Calculated properties

HISS gives CrGaSe3 (P21/m, No. 11) a hole mass (harmonic mean over directions) of 0.463 m_e and a largest spin moment on one atom of 3.184 μB.
LDA gives Cd2SiGePAs3 (P1, No. 1) a hole mass (harmonic mean over directions) of 0.093 m_e and an energy of mixing from Cd2Si2PAs3 and Cd2Ge2PAs3 in the C2 structure of -0.066 meV/atom.
r²SCAN+D3(BJ) predicts that Hf5SSe8Te (Cm, No. 8) has a hole mass (harmonic mean over directions) of 0.284 m_e.
LDA gives a free-standing 2D crystal of MgGeF4 (P1, No. 1) (2 monolayers) a hole mass (harmonic mean over directions) of 2.527 m_e.